Computed values

amorphous In-Zn oxide (In:Zn = 5:1), In atom (with a share of the trapped electrons; neighbours O at 2.18, 2.25, 2.28, 2.30 and 2.41 Å; nearest metal In at 3.14 Å; 1.65 Å from the defect) at an O vacancy (charge 0; the missing O was bonded to 3 In; nearest metals In at 1.7 Å, In at 1.8 Å, In at 2.1 Å, In at 3.5 Å and In at 3.8 Å) | LAK ΔSCF on r²SCAN geometries (remark: not checked against measurements; a learned potential made the glass; it may ionize in a larger cell) | core-level In 3d binding-energy shift (relative to its element's mean in the defect-free film) -0.03 eV
amorphous In-Ga-Zn-O (In:Ga:Zn = 10:1:1), In atom (with a share of the trapped electrons; neighbours O at 2.07, 2.14, 2.15 and 2.15 Å; nearest metal In at 2.95 Å; 4.33 Å from the defect) at interstitial H (charge -1; as a hydroxyl; nearest metals In at 2.4 Å, In at 2.5 Å, In at 2.7 Å, In at 2.9 Å and Ga at 3.2 Å) | r²SCAN ΔSCF (remark: not checked against measurements; a learned potential made the glass; it may ionize in a larger cell; metals trap two of the electrons, and in HSE06 such forms are almost never as stable as charge +1; includes a lasting rearrangement of the glass; without the cell's charged background, about 0.2 eV higher per unit of positive charge) | core-level In 3d binding-energy shift (relative to its element's mean in the defect-free film) 0.00 eV
a-In-Ga-O (cation ratio In:Ga = 2:1), In atom (neighbours O at 2.13, 2.16, 2.19 and 2.20 Å; H at 1.83 Å; nearest metal Ga at 3.04 Å; 1.82 Å from the defect) at an O vacancy holding one H (charge -1; as H on metal; the missing O was bonded to 4 In; nearest metals In at 2.0 Å, In at 2.2 Å, In at 2.4 Å, In at 2.6 Å and Ga at 3.4 Å) | r²SCAN ΔSCF (remark: not checked against measurements; a learned potential made the glass; it may ionize in a larger cell; metals trap two of the electrons, and in HSE06 such forms are almost never as stable as charge +1; includes a lasting rearrangement of the glass; without the cell's charged background, about 0.2 eV higher per unit of positive charge) | core-level In 3d binding-energy shift (relative to its element's mean in the defect-free film) 0.59 eV
amorphous In-Ga-Zn-O (In:Ga:Zn = 4:1:1), In atom (with a share of the trapped electrons; neighbours O at 2.12, 2.20, 2.28 and 2.36 Å; nearest metal In at 3.16 Å; 1.87 Å from the defect) at an O vacancy holding one H (charge -1; as H on metal; the missing O was bonded to 4 In; nearest metals In at 1.9 Å, In at 1.9 Å, In at 2.2 Å, In at 2.7 Å and In at 3.9 Å) | r²SCAN ΔSCF (remark: not checked against measurements; a learned potential made the glass; it may ionize in a larger cell; metals trap two of the electrons, and in HSE06 such forms are almost never as stable as charge +1; without the cell's charged background, about 0.2 eV higher per unit of positive charge) | core-level In 3d binding-energy shift (relative to its element's mean in the defect-free film) -0.59 eV
Al2O3 on In3GaZn2O8 (both amorphous), In atom (bonded to 5 O at 2.03 to 2.25 Å; 3.2 Å from the defect's centre; 5.1 Å into the amorphous In3GaZn2O8 from the interface) at an O vacancy with added 2 H (charge +4; 2.3 Å into the amorphous In3GaZn2O8 from the interface) in a stack | PBEsol ΔSCF on HSE06 geometries (remark: atoms' shifts narrowly missed their lab check; one small model of the interface; includes a wider rearrangement of the stack; an unsure alignment; the passivant doesn't stay bonded at the defect; the defect has rebonded away from its first site) | core-level In 3d binding-energy shift (relative to the same atom without the defect) 1.05 eV | initial-state part of the In 3d shift (relative to the same atom without the defect) 1.05 eV | final-state (screening) part of the In 3d shift (relative to the same atom without the defect) 0.00 eV
amorphous In-Ga oxide (In:Ga = 1:1), In atom (neighbours O at 2.06, 2.10 and 2.10 Å; H at 1.68 Å; nearest metal Ga at 3.39 Å; 1.68 Å from the defect) at interstitial H (charge -1; as H on metal; nearest metals In at 1.7 Å, Ga at 2.7 Å, In at 2.8 Å, Ga at 2.8 Å and Ga at 3.4 Å) | r²SCAN ΔSCF (remark: not checked against measurements; a learned potential made the glass; usually not the lowest form at this charge; without the cell's charged background, about 0.2 eV higher per unit of positive charge) | core-level In 3d binding-energy shift (relative to its element's mean in the defect-free film) 0.34 eV
a-In-Zn-O (cation ratio In:Zn = 2:1), In atom (neighbours O at 2.07, 2.07, 2.08, 2.13 and 2.23 Å; nearest metal Zn at 3.25 Å; 2.8 Å from the defect) at interstitial H (charge +1; as a hydroxyl; nearest metals Zn at 2.3 Å, In at 2.6 Å, In at 2.7 Å, In at 2.8 Å and In at 3.0 Å) | LAK ΔSCF on r²SCAN geometries (remark: not checked against measurements; a learned potential made the glass; without the cell's charged background, about 0.2 eV higher per unit of positive charge) | core-level In 3d binding-energy shift (relative to its element's mean in the defect-free film) -0.12 eV
amorphous In-Ga-Zn oxide (In:Ga:Zn = 4:2:3), In atom (neighbours O at 2.05, 2.06, 2.07, 2.09 and 2.52 Å; nearest metal Zn at 3.18 Å; 2.58 Å from the defect) at interstitial H (charge +1; as a hydroxyl; nearest metals In at 2.6 Å, In at 2.7 Å, In at 2.8 Å, In at 2.9 Å and Ga at 3.1 Å) | r²SCAN ΔSCF (remark: not checked against measurements; a learned potential made the glass; without the cell's charged background, about 0.2 eV higher per unit of positive charge) | core-level In 3d binding-energy shift (relative to its element's mean in the defect-free film) 0.29 eV
a-In-Ga-O (cation ratio In:Ga = 1:2), metal atom (of those within 4 Å) whose 1s level changes most at interstitial H (charge +1) | HSE06 ΔSCF on r²SCAN geometries (remark: not checked against measurements; a learned potential made the glass; without the cell's charged background, about 0.2 eV higher per unit of positive charge; some sites aren't minima in HSE06; some sites include a lasting rearrangement of the glass) | core-level In 3d binding-energy shift (relative to its element's mean in the defect-free film, mean over 11 sites where that is In) 0.11 eV | core-level In 3d binding-energy shift (relative to its element's mean in the defect-free film, lowest of 11 sites where that is In) -0.23 eV | core-level In 3d binding-energy shift (relative to its element's mean in the defect-free film, highest of 11 sites where that is In) 0.58 eV | core-level In 3d binding-energy shift (relative to its element's mean in the defect-free film, mean over the 3 sites where it's bonded to 5 O) 0.25 eV | core-level In 3d binding-energy shift (relative to its element's mean in the defect-free film, mean over the 7 sites where it's bonded to 6 O) 0.01 eV
amorphous In-Ga-Zn-O (In:Ga:Zn = 2:3:1), In atom (with a share of the trapped electrons; neighbours O at 2.12, 2.18, 2.21 and 2.23 Å; nearest metal Ga at 2.61 Å; 1.56 Å from the defect) at an O vacancy with one H 4.2 Å away (charge -1; as H on metal; the missing O was bonded to 2 In and 2 Ga; the metals nearest to the vacant site are In at 1.6 Å, Zn at 1.8 Å, Ga at 1.9 Å, Ga at 3.1 Å and Ga at 3.6 Å) | LAK ΔSCF on r²SCAN geometries (remark: not checked against measurements; a learned potential made the glass; it may ionize in a larger cell; metals trap two of the electrons, and in HSE06 such forms are almost never as stable as charge +1; without the cell's charged background, about 0.2 eV higher per unit of positive charge) | core-level In 3d binding-energy shift (relative to its element's mean in the defect-free film) -0.66 eV
amorphous In-Ga-Zn-O (In:Ga:Zn = 3:1:1), In atom (with a share of the trapped electrons; neighbours O at 2.17, 2.22, 2.26, 2.29 and 2.34 Å; nearest metal In at 2.86 Å; 1.82 Å from the defect) at an O vacancy with one H 2.8 Å away (charge -1; as H on metal; the missing O was bonded to 3 In; the metals nearest to the vacant site are In at 1.6 Å, In at 1.8 Å, In at 2.3 Å, In at 3.2 Å and Ga at 3.6 Å) | LAK ΔSCF on r²SCAN geometries (remark: not checked against measurements; a learned potential made the glass; it may ionize in a larger cell; metals trap two of the electrons, and in HSE06 such forms are almost never as stable as charge +1; without the cell's charged background, about 0.2 eV higher per unit of positive charge) | core-level In 3d binding-energy shift (relative to its element's mean in the defect-free film) -0.36 eV
amorphous In-Ga-Zn-O (In:Ga:Zn = 3:1:2), In atom (with a share of the trapped electrons; neighbours O at 2.13, 2.14, 2.19 and 2.24 Å; nearest metal In at 2.78 Å; 2.05 Å from the defect) at an O vacancy (charge 0; the missing O was bonded to 3 In and 1 Ga; nearest metals In at 1.9 Å, In at 2.1 Å, In at 2.3 Å, Ga at 2.9 Å and Zn at 3.3 Å) | r²SCAN ΔSCF (remark: not checked against measurements; a learned potential made the glass) | core-level In 3d binding-energy shift (relative to its element's mean in the defect-free film) -0.23 eV